Formula & Space group & System & Method & Remark & Result & measured \\
\hline
KCu4Se3 & P4/mmm & Hf substituting for K, 1 in 4 & DFT-r2SCAN & - & lattice constant a 3.880 Å; mean distance from the doped site to its 8 nearest neighbours 3.030 Å; change in volume per atom -6.676 % & - \\
GeSi3O8 & P2/m & neutral Si vacancy (site 2 of 2), 48-atom cell & DFT-PBEsol & doubtful: the moment doesn't fit the electron count, so bands are partly filled on this k-mesh & computed widest gap near the Fermi level 3.701 eV; computed gap between filled and empty levels 0.000 eV & - \\
cubic aluminum antimonide & - & (110) facet, 6.6 Å thick film & DFT-r2SCAN & - & ionization energy 5.16 eV & ionisation energy = 5.22 eV (single crystal, (110) face, 2e+17 carriers per cm³, 300 K, p-type, photoemission threshold) \\
FeB-type zirconium monosilicide & - & neutral point defect V$_{\mathrm{Zr}}$, 32 atoms per supercell & DFT-r2SCAN & - & mean outward shift of the defect site's first shell of neighbours -0.058 Å; largest shift of a host atom 0.093 Å & - \\